Simulation summary

gaseous IrMe(CO)4, name: tetracarbonyl(methyl)iridium by ωB97X-D3(BJ) => Ir partial atomic charge (Hirshfeld) 0.04 e, sum of Hirshfeld atomic charges over the CH3 ligand -0.12 e, Hirshfeld q_min(CO ligand) 0.01 e, max. signed Hirshfeld charge on one CO ligand 0.04 e
gaseous Ir(acac)(CO)2, name: (acetylacetonato)dicarbonyliridium by ωB97X-D3(BJ) => Ir partial atomic charge (Hirshfeld) 0.09 e, Hirshfeld charge on the acac ligand -0.10 e, Hirshfeld charge per carbonyl ligand 0.01 e
gaseous IrCp, name: (cyclopentadienyl)iridium by ωB97X-D3(BJ) => Ir partial atomic charge (Hirshfeld) 0.10 e, Hirshfeld charge of the cyclopentadienyl ligand -0.10 e, Ir Hirshfeld spin population 1.60, total Hirshfeld spin population of the C5H5 fragment 0.40
gaseous IrBr2⁻, triplet, anion of: iridium dibromide by ωB97X-D3(BJ) => Ir partial atomic charge (Hirshfeld) -0.21 e, Hirshfeld net atomic charge on each bromine -0.39 e, Ir Hirshfeld spin population 1.79, Hirshfeld spin density on each bromine atom 0.10
gaseous Ir(CO)3⁺, singlet, cation of: tricarbonyliridium by ωB97X-D3(BJ) => Ir partial atomic charge (Hirshfeld) 0.32 e, Hirshfeld q_min(CO ligand) 0.20 e, max. signed Hirshfeld charge on one CO ligand 0.24 e